Computed values

Li4PoO4 (space group Cmcm) by r²SCAN + spin-orbit coupling → VB spin splitting 0.00 meV, valence-band spin-splitting coefficient α 0.00 eV Å, CB spin splitting 0.00 meV, CB spin-splitting coefficient α 0.00 eV Å